Simulation summary

| crystal | system | method | result |
|---|---|---|---|
| the gas-phase protolysis Co(acac)2 + CH3OH → Co(CH3O)(acac) + Hacac | Hacac: acetylacetone (enol), acac: acetylacetonate | ωB97X-D3(BJ) | bond length r(Co–O) (reactant 1, reacting bond) 1.95 Å; Co–O Mayer bond order in the first reactant (reacting bond) 0.97; Co partial charge in the first reactant (Hirshfeld scheme) 0.43 e; reacting H-O bond distance in reactant 2 0.96 Å; Mayer bond index for the H-O bond that reacts in the second reactant 0.98 |
| gas-phase ligand exchange Co(acac)2 + Si2H6 → CoH(acac) + CH3C(O)CHC(CH3)OSiH2SiH3 | acac: acetylacetonate | ωB97X-D3(BJ) | bond length r(Co–O) (reactant 1, reacting bond) 1.95 Å; Co–O Mayer bond order in the first reactant (reacting bond) 0.97; Co partial charge in the first reactant (Hirshfeld scheme) 0.43 e; reacting Si-H bond distance in reactant 2 1.49 Å; Mayer bond index for the Si-H bond that reacts in the second reactant 0.95; Hirshfeld partial charge on Si at the reaction site of the second reactant 0.2 e |